Siᵢ in tetragonal LaSi₂ in No. 141 was studied in RPBE (remark: the same calculation in r2SCAN missed its lab check on diffusion in compounds; a lower path may exist), where its in-plane (basal) migration barrier Em (reference: lowest metastable intermediate on the path) equals -0.01 eV and its Em (∥ c) from the lowest metastable minimum on the path equals 0.15 eV.